Simulation summary

SnZrSe4 [Imm2] | AMSET without the carriers' screening of phonons (r2SCAN's bands fitted to HSE06's, with spin-orbit coupling) | mobility of electrons at 900 K by AMSET 9 cm²/(V s) | peak power factor with electrons at 900 K by AMSET 27.4 μW/(cm K²) | Seebeck coefficient with 10¹⁹ electrons per cm³ at 900 K by AMSET -531 μV/K | peak figure of merit with electrons at 900 K for an assumed lattice 1.33 | mobility of electrons at 900 K by AMSET along the second-best axis 1 cm²/(V s) | rate at which polar phonons scatter electrons in the pure crystal at 900 K 311.2 per ps
Mg5CaO6 [C2/m], temperature: 900, bands: hse06, carriers: electrons, doping: 19 | AMSET without the carriers' screening of phonons (r2SCAN's bands fitted to HSE06's, with spin-orbit coupling) | mobility of electrons at 900 K by AMSET 10 cm²/(V s) | mobility of electrons at 900 K by AMSET along the second-best axis 10 cm²/(V s) | share of polar phonons in the pure crystal's scattering of electrons at 900 K 99 % | rate at which polar phonons scatter electrons in the pure crystal at 900 K 455.6 per ps | mobility with 10¹⁹ electrons per cm³ at 900 K by AMSET 9 cm²/(V s) | conductivity with 10¹⁹ electrons per cm³ at 900 K by AMSET 14 S/cm
ordered In0.5Ga1.5O3 [R3], temperature: 900, bands: hse06, carriers: electrons, doping: 19 | AMSET without the carriers' screening of phonons (r2SCAN's bands fitted to HSE06's, with spin-orbit coupling) | mobility of electrons at 900 K by AMSET 23 cm²/(V s) | mobility of electrons at 900 K by AMSET along the second-best axis 24 cm²/(V s) | share of polar phonons in the pure crystal's scattering of electrons at 900 K 97 % | rate at which polar phonons scatter electrons in the pure crystal at 900 K 281.6 per ps | mobility with 10¹⁹ electrons per cm³ at 900 K by AMSET 20 cm²/(V s) | conductivity with 10¹⁹ electrons per cm³ at 900 K by AMSET 32 S/cm
Be2MgSe3 [Cc] | AMSET without the carriers' screening of phonons (r2SCAN's bands fitted to HSE06's, with spin-orbit coupling) | mobility of electrons at 900 K by AMSET 25 cm²/(V s) | peak power factor with electrons at 900 K by AMSET 13.4 μW/(cm K²) | Seebeck coefficient with 10¹⁹ electrons per cm³ at 900 K by AMSET -353 μV/K | peak figure of merit with electrons at 900 K for an assumed lattice 0.59 | mobility of electrons at 900 K by AMSET along the second-best axis 26 cm²/(V s) | rate at which polar phonons scatter electrons in the pure crystal at 900 K 170.6 per ps
Si2BP [I-42d], temperature: 900, bands: hse06, carriers: electrons, doping: 19 | AMSET without the carriers' screening of phonons (r2SCAN's bands fitted to HSE06's, with spin-orbit coupling) | mobility of electrons at 900 K by AMSET 141 cm²/(V s) | mobility of electrons at 900 K by AMSET along the second-best axis 186 cm²/(V s) | share of polar phonons in the pure crystal's scattering of electrons at 900 K 75 % | rate at which polar phonons scatter electrons in the pure crystal at 900 K 24.9 per ps | mobility with 10¹⁹ electrons per cm³ at 900 K by AMSET 85 cm²/(V s) | conductivity with 10¹⁹ electrons per cm³ at 900 K by AMSET 137 S/cm
lanthanum(III) molybdate [C2/c] | AMSET without the carriers' screening of phonons (r2SCAN's bands fitted to HSE06's, with spin-orbit coupling) | mobility of electrons at 900 K by AMSET 0.0 cm²/(V s) | peak power factor with electrons at 900 K by AMSET 0.6 μW/(cm K²) | Seebeck coefficient with 10¹⁹ electrons per cm³ at 900 K by AMSET -599 μV/K | peak figure of merit with electrons at 900 K for an assumed lattice 0.05 | mobility of electrons at 900 K by AMSET along the second-best axis 0.0 cm²/(V s) | rate at which polar phonons scatter electrons in the pure crystal at 900 K 1531.9 per ps
MoBi6O12 [R-3] | AMSET without the carriers' screening of phonons (r2SCAN's bands fitted to HSE06's, with spin-orbit coupling) | mobility of electrons at 900 K by AMSET 1 cm²/(V s) | peak power factor with electrons at 900 K by AMSET 3.3 μW/(cm K²) | Seebeck coefficient with 10¹⁹ electrons per cm³ at 900 K by AMSET -501 μV/K | peak figure of merit with electrons at 900 K for an assumed lattice 0.25 | mobility of electrons at 900 K by AMSET along the second-best axis 1 cm²/(V s) | rate at which polar phonons scatter electrons in the pure crystal at 900 K 735.9 per ps
MoTeSe [P-3m1] | AMSET without the carriers' screening of phonons (r2SCAN's bands fitted to HSE06's, with spin-orbit coupling) | mobility of electrons at 900 K by AMSET 47 cm²/(V s) | peak power factor with electrons at 900 K by AMSET 71.7 μW/(cm K²) | Seebeck coefficient with 10¹⁹ electrons per cm³ at 900 K by AMSET -554 μV/K | peak figure of merit with electrons at 900 K for an assumed lattice 2.85 | mobility of electrons at 900 K by AMSET along the second-best axis 50 cm²/(V s) | rate at which polar phonons scatter electrons in the pure crystal at 900 K 23.3 per ps
BeSnP2 [I-42d] | AMSET without the carriers' screening of phonons (r2SCAN's bands fitted to HSE06's, with spin-orbit coupling) | mobility of electrons at 900 K by AMSET 62 cm²/(V s) | peak power factor with electrons at 900 K by AMSET 64.3 μW/(cm K²) | Seebeck coefficient with 10¹⁹ electrons per cm³ at 900 K by AMSET -425 μV/K | peak figure of merit with electrons at 900 K for an assumed lattice 1.51 | mobility of electrons at 900 K by AMSET along the second-best axis 87 cm²/(V s) | rate at which polar phonons scatter electrons in the pure crystal at 900 K 58.8 per ps
β-As2Te3 [R-3m] | AMSET without the carriers' screening of phonons (r2SCAN's bands fitted to HSE06's, with spin-orbit coupling) | mobility of electrons at 900 K by AMSET 114 cm²/(V s) | Seebeck coefficient with 10¹⁹ electrons per cm³ at 900 K by AMSET -265 μV/K | mobility of electrons at 900 K by AMSET along the second-best axis 147 cm²/(V s) | rate at which polar phonons scatter electrons in the pure crystal at 900 K 63.5 per ps | share of polar phonons in the pure crystal's scattering of electrons at 900 K 82 % | conductivity with 10¹⁹ electrons per cm³ at 900 K by AMSET 278 S/cm
MgCaS2 [R-3m] | AMSET without the carriers' screening of phonons (r2SCAN's bands fitted to HSE06's, with spin-orbit coupling) | mobility of electrons at 900 K by AMSET 8 cm²/(V s) | peak power factor with electrons at 900 K by AMSET 10.5 μW/(cm K²) | Seebeck coefficient with 10¹⁹ electrons per cm³ at 900 K by AMSET -439 μV/K | peak figure of merit with electrons at 900 K for an assumed lattice 0.58 | mobility of electrons at 900 K by AMSET along the second-best axis 8 cm²/(V s) | rate at which polar phonons scatter electrons in the pure crystal at 900 K 447.4 per ps
Bi3Mo2SbO12 [P1] | AMSET without the carriers' screening of phonons (r2SCAN's bands fitted to HSE06's, with spin-orbit coupling) | mobility of electrons at 900 K by AMSET 1 cm²/(V s) | peak power factor with electrons at 900 K by AMSET 1.6 μW/(cm K²) | Seebeck coefficient with 10¹⁹ electrons per cm³ at 900 K by AMSET -508 μV/K | peak figure of merit with electrons at 900 K for an assumed lattice 0.13 | mobility of electrons at 900 K by AMSET along the second-best axis 1 cm²/(V s) | rate at which polar phonons scatter electrons in the pure crystal at 900 K 1181.6 per ps
ordered ZnTe0.5Se0.5 [P-4m2] | AMSET without the carriers' screening of phonons (r2SCAN's bands fitted to HSE06's, with spin-orbit coupling) | mobility of electrons at 900 K by AMSET 99 cm²/(V s) | peak power factor with electrons at 900 K by AMSET 5.8 μW/(cm K²) | Seebeck coefficient with 10¹⁹ electrons per cm³ at 900 K by AMSET -206 μV/K | peak figure of merit with electrons at 900 K for an assumed lattice 0.40 | mobility of electrons at 900 K by AMSET along the second-best axis 97 cm²/(V s) | rate at which polar phonons scatter electrons in the pure crystal at 900 K 97.9 per ps
Al2BiS4 [P4/nnc] | AMSET without the carriers' screening of phonons (r2SCAN's bands fitted to HSE06's, with spin-orbit coupling) | mobility of electrons at 900 K by AMSET 1 cm²/(V s) | peak power factor with electrons at 900 K by AMSET 1.0 μW/(cm K²) | Seebeck coefficient with 10¹⁹ electrons per cm³ at 900 K by AMSET -495 μV/K | peak figure of merit with electrons at 900 K for an assumed lattice 0.09 | mobility of electrons at 900 K by AMSET along the second-best axis 1 cm²/(V s) | rate at which polar phonons scatter electrons in the pure crystal at 900 K 615.0 per ps
SnAu2BaS4 [I222] | AMSET without the carriers' screening of phonons (r2SCAN's bands fitted to HSE06's, with spin-orbit coupling) | mobility of electrons at 900 K by AMSET 8 cm²/(V s) | peak power factor with electrons at 900 K by AMSET 2.1 μW/(cm K²) | Seebeck coefficient with 10¹⁹ electrons per cm³ at 900 K by AMSET -328 μV/K | peak figure of merit with electrons at 900 K for an assumed lattice 0.18 | mobility of electrons at 900 K by AMSET along the second-best axis 7 cm²/(V s) | rate at which polar phonons scatter electrons in the pure crystal at 900 K 408.5 per ps
CaBi2Se4 [R-3m], temperature: 900, carriers: electrons, doping: 19 | AMSET, without screening, in r2SCAN with spin-orbit coupling | mobility of electrons at 900 K by AMSET 16 cm²/(V s) | Seebeck coefficient with 10¹⁹ electrons per cm³ at 900 K by AMSET -247 μV/K | peak power factor with electrons at 900 K by AMSET 2.4 μW/(cm K²)